amorphous InGaZnO4 of low density (4.75 g/cm³), O atom (bonded to 1 In, 1 Ga and 1 Zn at 1.81 to 2.14 Å), defect-free, quenched sample 4 by r²SCAN with semicore states (remark: such values missed their lab check; a learned potential made the glass) => ¹⁷O quadrupole coupling constant (C_Q) 5.50 MHz
SiC (silicon carbide) in P63mc, no. 186, PKA on the Si sublattice, one simulation of a 20.6 eV primary knock-on atom with 4 bonds to C on one of the crystallographically distinct 4H sites, supercell of 192 atoms at 0 K, launched in the [1 -0.01 -0.99 -0.23] direction, 4° from head-on to a bonded atom, along a line missing the carbon atom 1.9 Å ahead by 0.1 Å by RPBE on r²SCAN geometries (remark: not checked against measurements) => stored energy E_stored of the displacement damage after structural relaxation 10.00 eV
Al substituting for W at the coincidence interface of tetragonal WSi2(110) with Ti-terminated TiN(111), one solute atom per 0.71 nm², matched at 4:9 surface cells, rotated by 0.2°, TiN strained by 1.2% and 0.4% by r2SCAN meta-GGA (remark: this method missed its lab check; an idealized interface, with no sites tried inside the TiN; the conductor would break within itself first) => change in Griffith work of interfacial separation per solute atom (Rice-Wang, negative if embrittling), solute on the TiN fracture surface -0.05 eV, shift in the work of separation per unit interface area due to segregation, for cleavage leaving the solute on TiN -0.01 J/m²
[Ga(C3H2O4)(OH)(H2O)3] species in an aqueous medium, octahedral, singlet, ligand bound by 2 carboxyl O; ligand, in any protonation state: malonate by ωB97M-V/SMD//B3LYP-D4 with no outer waters => Wiberg bond index (WBI) for Ga–O(carboxyl) 0.46, Ga–OH Wiberg bond index 0.66, Ga–OH2 Wiberg bond index 0.32
AlH2Br* → AlHBr* + H* on the Al-terminated Al3Ta(110) surface by harmonic transition-state theory on optB88-vdW//rev-vdW-DF2 (remark: the same calculation in rev-vdW-DF2 missed its lab check on barriers) => log10(k_f/s⁻¹) at 200 °C 6.1, log10(k_f/s⁻¹) at 300 °C 7.4, log10(k_f/s⁻¹) at 400 °C 8.4, log10 of the reactive uptake coefficient per gas-surface collision at T = 300 °C 0.0
clean beta-phase Ga2O3(010) substrate after Si2Cl6 adsorption, coverage 0.73 per nm², reacted: split into Si2Cl4 (on O) and 2 × Cl (on Ga), 2 Si-Cl bonds opened by ωB97M-V//r²SCAN+rVV10 (remark: not checked against measurements; the surface is metastable, as it has a lower form; other products may be lower) => E_ads for reactive adsorption from the gas phase (negative if exothermic) -5.53 eV
gaseous CI4, name: tetraiodomethane by B2GP-PLYP-D3(BJ)//ωB97X-D3(BJ) => first vertical ionization energy 8.89 eV
adsorbed CH2CHCHCH on Ru(10-15) by r²SCAN+rVV10//rev-vdW-DF2 (remark: the same calculation in rev-vdW-DF2 missed its lab check) => energy of formation from CH4(g) and H2(g) 2.73 eV